At the r2SCAN molecular dynamics level, the recoil ejection of Hf from the surface of a-HfO2 with OH at 6.7 per nm², then bromine-substituted (Br for OH, 3.3 per nm²) (kick along the outward normal to the Hf atom, which has 5 Hf-O and 2 Hf-Br bonds to the surface and lies 3.55 Å below the highest atom, 1.19 nm² cell at 0 K, one trajectory after a recoil of 22.43 eV, the departing fragment being the kicked atoms with any ligands that hung on them, less any that have broken away) (remark: may be off, as the trajectory didn't conserve energy well; a learned potential made the glass) shows a restoring force on the departing fragment at 98.22 fs of 8.48 eV/Å, a restoring force on the departing fragment at 122.08 fs of 3.85 eV/Å, a restoring force on the departing fragment at 154.51 fs of -5.16 eV/Å, a restoring force on the departing fragment at 201.05 fs of -1.71 eV/Å, a restoring force on the departing fragment at 253.46 fs of -2.58 eV/Å and a restoring force on the departing fragment at 296.09 fs of -2.42 eV/Å. At the r2SCAN molecular dynamics level, the recoil ejection of Ga(OH2) from the surface of surface of amorphous InGaZnO4, initially bare, with 12.0 HCl per nm² added (centre-of-mass kick of 20.41 eV on Ga(OH2) along the outward normal, anchored by 4 Ga-O bonds, Ga 6.90 Å under the highest atom, 1.16 nm² cell, 0 K, one trajectory, fragment defined as the kicked atoms plus attached ligands, excluding any that came off) (remark: may be off, as the trajectory didn't conserve energy well; a learned potential made the glass) shows a restoring force on the departing fragment at 8 fs of 6.92 eV/Å, a restoring force on the departing fragment at 16.69 fs of 9.35 eV/Å, a restoring force on the departing fragment at 25.59 fs of 5.80 eV/Å, a restoring force on the departing fragment at 36.77 fs of 3.83 eV/Å, a restoring force on the departing fragment at 50.63 fs of 2.86 eV/Å and a restoring force on the departing fragment at 63.56 fs of -0.12 eV/Å.